Calculated properties

ordered Ba0.5Sr0.25Ca0.25TiO3 (I4mm) by PBEsol (remark: doubtful: the cell and its end members may not have kept one structure) -> enthalpy of mixing ΔH_mix from the P4mm end members BaSrTi2O6 and BaCaTi2O6 0.657 meV atom⁻¹